| Crystal | Method | Remark | log10 of the forward rate constant in s⁻¹ at 200 °C | log10 of the forward rate constant in s⁻¹ at 300 °C | log10 of the forward rate constant in s⁻¹ at 400 °C | Base-10 logarithm of the per-site reverse rate constant in s⁻¹ at 300 °C and unit coverages |
|---|---|---|---|---|---|---|
| the reaction CCHCHCHCCHC* → CCHCCHCHCC* + H* on Ru(10-11) | harmonic transition-state theory on optB88-vdW//rev-vdW-DF2 | the same calculation in rev-vdW-DF2 missed its lab check on barriers | 4.7 | 6.2 | 7.3 | 6.1 |
| CCHCHCHCC* dissociation into CCHCHCHC* and C* on Rh(111) | harmonic transition-state theory on RPBE//rev-vdW-DF2 | - | 3.0 | 4.7 | 6.0 | 4.0 |